Simulation summary

We ran r2SCAN+U on Cs<sub>3</sub>NiO<sub>2</sub>(O<sub>2</sub>)<sub>2</sub> [P-1, no. 2] and found that its volume is 22.9 Å³/atom.